Calculated properties

Within rev-vdW-DF2, an ordered monolayer of the phosphonic acid C18H39O3P (R-PO(OH)2 → RPO3H* + ½ H2, R = octadecyl) on clean Co(0001) (3.81 molecules per nm², 1 per cell) (remark: not checked against measurements; uncertain by about 0.2 μB) is found to have a coating-induced spin moment change of the ferromagnetic slab of 0.0 μB per molecule.
the reaction of Sn(CH3)3I with HI to form Sn(CH3)2I2 and CH4 in the gas phase was studied in PW6B95-D3(BJ)//ωB97X-D3(BJ) (remark: the same calculation in ωB97M-V missed its lab check on activation energies), where its activation enthalpy at 298 K relative to the separated reactants on the singlet surface equals 75.7 kJ mol⁻¹.
Within HISS, an N vacancy near the interface of SiO2 on Si3N4 (model 2) (2.2 Å into the amorphous Si3N4 from interface 2, at a site bonded to 3 Si, Fermi level at the VBM of amorphous Si3N4, against N2 molecules) (remark: one site in one model; not converged with the cell's size; not checked against measurements) is found to have a formation energy (q = +3) of -3.34 eV and a formation energy (q = +2) of -0.39 eV.
Within RPBE-D3//r²SCAN+rVV10, Br2 precursor or reactant on an unpassivated monoclinic ZrO2(-111) surface (coverage 0.75 per nm², intact) (remark: not checked against measurements; at best metastable, as a reacted form is lower in r2SCAN+rVV10) is found to have an E_ads (negative for stable adsorption) of -0.67 eV.
Within ωB97M-V with measured sublimation enthalpies and rev-vdW-DF2's formation energy of the solid, the reaction Mo(C6H6)2(g) + 2 SiH3N(CH3)2(g) → MoSi2(s) + C6H6(g) + 2 CH3NCH2(g) + 3 C2H2(g) + 4 H2(g) (remark: this method missed its lab check) is found to have a ΔHr at 298 K of 5.48 eV.
SnO2 (P42/mnm) doped on the Sn site at an atomic ratio V/(V+Sn) of 4.17% (1.1×10²¹ cm⁻³) (periodic array of neutral dopants, at the undoped r2SCAN lattice, no spin-orbit coupling) was studied in LAK on r²SCAN geometries (remark: not checked against measurements), where its projection of the CBM state onto V equals 0.8 % and its CBM spin splitting (minority − majority) equals 0.002 eV.
Within RPBE//rev-vdW-DF2, the reaction Ru(dmbd)(CO)3* → Ru(CH3C(CH)C(CH2)CH3)(CO)3* + H* on Ru(10-15) (dmbd: 2,3-dimethylbutadiene) (remark: it probably has a faster way to split) is found to have an energy barrier for the surface reaction from the adsorbed initial state of 0.60 eV and an energy of the activated complex relative to the reactant in the gas phase of -1.29 eV.
Within r²SCAN, the C(i) defect in NbSi2 (P6_222) (under 1 bar each of CH4 and H2, if no compound forms) (remark: not checked against measurements) is found to have a log₁₀ solubility of C (C/host atomic ratio) at 100 °C of -45.1, a log₁₀ solubility of C (C/host atomic ratio) at 400 °C of -22.8 and a log₁₀ solubility of C (C/host atomic ratio) at 800 °C of -12.1.
Within r²SCAN ΔSCF on r²SCAN+rVV10 geometries, an N atom (in C9H16HfN2; bonded to 2 C and Hf, and to Hf of the surface; N-C 1.38 to 1.47 Å, N-Hf 2.30 Å, N-surface Hf 2.37 Å) of the adsorbed product of the step O-Hf(C5H5)(NMe2)2* + O → O-Hf(C5H5)(NMe2)(NMeCH2)* + OH (earlier: HfCp(NMe2)3 binds at O-H and loses NMe2 as HNMe2) on hydroxylated monoclinic HfO2(-111) surface (2.3 terminal OH/nm², 2.3 bridging OH/nm²) (coverage 0.76 per nm²) (remark: its lab check passed, but had no case like this; the product may have lower forms) is found to have a N 1s core-level binding energy (CLBE, from the surface's pre-adsorption vacuum level, aligned to one measured peak) of 403.55 eV.
Within LDA, polar orthorhombic (Pca21) HfO2 with Tb on 6.25% of the cation sites and compensating vacancies on 1.56% of the O sites (stress-free, one quasi-random Hf30Tb2O63 cell, uniform polarization reversal with oxygen crossing the cation planes, through Pbcm) (remark: not checked against measurements) is found to have a barrier height for polarization switching of 159.4 meV per formula unit, an energy difference between the reversed and initial states at fixed dopant positions of 3.1 meV per formula unit and a switched charge density along c divided by two (Ps) of 66.8 μC/cm2.
A Si atom (in SiH; bonded to H, and to 4 Ta of the surface) of reacted SiH2I2 (split into SiH (on Ta), H (on Ta) and 2 × I (on Ta)) on clean Ta(110) (coverage 0.81 per nm²) was studied in PBEsol ΔSCF on r²SCAN+rVV10 geometries (remark: not checked against measurements; other products may be lower), where its Si 2p3/2 CLS (reference: Si bonded to 2 H and 2 I in SiH2I2 gas, adsorbate-free surface WF added) equals -4.59 eV.
(Zn, Sb) co-doped anatase TiO2 (1 Zn_Ti + 2 Sb_Ti in 16 f.u.) (lowest arrangement found, stress-free, space group C2, the ideal anatase cell's axes a ≤ b) was studied in r²SCAN+rVV10 (remark: this method missed its lab check), where its ω_soft (E ∥ a) equals 255 cm^-1, its frequency of the soft mode polarized along b equals 255 cm^-1, its soft-mode frequency along the c axis equals 317 cm^-1, its soft-mode fraction of the ionic dielectric constant along a equals 0.21, its fractional soft-mode contribution to ε_ion along b equals 0.21 and its relative weight of the soft mode in the phonon part of the permittivity (E ∥ c) equals 0.13.
Within r²SCAN ΔSCF, a hydroxyl's O at interstitial H (charge -1; with two electrons trapped on metals) in non-crystalline In-Zn oxide of metal composition In:Zn = 1:2 (remark: a learned potential made the glass; without the cell's charged background, about 0.2 eV higher per unit of positive charge; most sites may ionize in a larger cell; most sites include a lasting rearrangement of the glass; most sites are probably less stable than at charge +1) is found to have an average O 1s binding energy shift of the 3 O atoms coordinated by 2 Zn, with respect to the O average in the defect-free film of 0.87 eV and an average O 1s binding energy shift of the 7 O atoms coordinated by 3 Zn, with respect to the O average in the defect-free film of 1.67 eV.
Within HSE06 on r²SCAN geometries, an O atom (neighbours Ga at 1.83 Å (which has 4 O), Zn at 1.96 Å (4 O), In at 2.13 Å (6 O); 2.18 Å from the defect) at an O vacancy holding one H (charge +1; as H on metal; the missing O was bonded to 1 In, 2 Ga and 1 Zn; nearest metals Ga at 2.0 Å, Zn at 2.1 Å, In at 2.3 Å, Ga at 2.4 Å and Ga at 3.4 Å) in amorphous In-Ga-Zn-O (In:Ga:Zn = 2:3:1) (remark: such values missed their lab check; a learned potential made the glass; includes a lasting rearrangement of the glass) is found to have a C_Q(¹⁷O) of 4.78 MHz and an electric field gradient asymmetry parameter of 0.83.
Within TASK on r²SCAN geometries, InAlP2 (P-4m2) with S on 1.56% of the P sites (3.4×10²⁰ cm⁻³) (ordered alloy, periodic array of neutral dopants, at the undoped r2SCAN lattice, no spin-orbit coupling) (remark: the same calculation in HSE06 missed its lab check; the band edge that is followed isn't the host's outermost in this method) is found to have a computed doping-induced band gap change between the host-like band edges of -0.023 eV.
Within r²SCAN+rVV10 on rescaled r²SCAN geometries, the bound C–vacancy pair, with the vacancy on the N site, in Nb2N (P-31m) (the lowest of the inequivalent N sites, C next to 6 Nb, including the vacancy's formation, C taken from CH4 with release of H2, removed N referred to the pure element) (remark: not checked against measurements) is found to have a solution energy without ZPE correction of 2.45 eV and a ZPE-corrected solution energy (ZPE from r2SCAN) of 1.90 eV.
a free-standing (010) film of 6 cation layers cut from polar orthorhombic (Pca21) Hf0.5Zr0.5O2 (polar axis c, Hf and Zr in alternate planes, 2×1 cell, bare, doped with 1 Ti for Hf per 53 Å² cell, dopants in the outermost cation layer) was studied in r²SCAN on r²SCAN+rVV10 geometries (remark: not checked against measurements), where its ΔE_sol (host + rutile TiO2 → doped host + monoclinic HfO2) equals -0.620 eV per Ti and its change in vacuum-level discontinuity on dopant incorporation (surface near the dopants minus remote surface) equals -0.18 eV.
Within r²SCAN+rVV10 on r²SCAN geometries, Ni_i in amorphous TiO2 (charge +2, mean over cells) (remark: not checked against measurements; a learned potential made the glass; a lower path may be missing; an electronic state is unsure) is found to have an activation barrier for moving 10 Å from the ground-state site of 2.24 eV.
Within harmonic transition-state theory on optB88-vdW//rev-vdW-DF2, the reaction TiCpCl3* → TiCpCl2* + Cl* on Si-terminated C54-TiSi2(111) precovered with 3.7 N(CH3)2 per nm² (1.36 nm² cell) (remark: the same calculation in rev-vdW-DF2 missed its lab check on clean surfaces' barriers; the layer rearranges into a higher form than its reference, and a lower one may exist; may be too fast, as any rise to the separated fragments isn't counted) is found to have a log10(kf/s⁻¹) at 200 °C of -0.5, a log10(kf/s⁻¹) at 300 °C of 1.8, a log10(kf/s⁻¹) at 400 °C of 3.5 and a log10 of the probability of reaction per impinging gas molecule at 300 °C, provided the layer does not block it of -7.7.
chlorine-doped ZnSe (F-43m) with a dopant concentration of 6.9×10²⁰ atoms/cm³ (3.12% of the selenium replaced) (periodic array of neutral dopants, at the undoped r2SCAN lattice, no spin-orbit coupling) was studied in HSE06 on r²SCAN geometries (remark: not checked against measurements), where its rigid-band Fermi level above the CBM of the pristine host at the same electron density equals 1.194 eV and its N(EF) of the undoped host with rigid bands filled to the same electron concentration equals 1.7e+21 per eV per cm³.
An O atom (bonded to 1 In and 3 Zn; 3.84 Å from the defect) at an O vacancy (charge +2; the missing O was bonded to 2 In and 2 Zn; nearest metals Zn at 2.0 Å, In at 2.4 Å, Zn at 2.6 Å, In at 2.9 Å and Zn at 3.3 Å) in non-crystalline In-Zn oxide of metal composition In:Zn = 1:5 was studied in r²SCAN (remark: such values missed their lab check; a learned potential made the glass), where its C_Q(¹⁷O) equals 2.53 MHz and its electric field gradient asymmetry parameter equals 0.27.
the gas-phase ion-pair formation e⁻ + Te(NHMe)(NEtMe) → Te(NHMe)⁻ + NEtMe⁺ (rearranged) + e⁻ was studied in CCSD(T)//ωB97X-D3(BJ) (remark: not checked against measurements), where its 0 K thermochemical limit for the reaction equals 5.48 eV.
CH3 adsorbed on Al/Ni-terminated NiAl(110) precovered with 3.0 Me-amd per nm² (1.64 nm² cell, Me-amd: N,N'-dimethylacetamidinate) was studied in RPBE//rev-vdW-DF2 (remark: the same calculation in rev-vdW-DF2 missed its lab check on clean surfaces), where its adsorption energy (negative values indicate binding) equals -0.59 eV.
Within r²SCAN + one-dimensional multiphonon theory with HSE06 coupling, the P(Si)–Ge(Si) complex in beta-Si3N4 (net spin 0 μB at charge +1 and 1 μB at charge 0) (remark: one charge is never the lowest (negative U); such values missed their lab check badly, and real capture can be far faster) is found to have a hole-capture cross section of the 0 charge state at 300 K, direct multiphonon process of 2.5e-23 cm².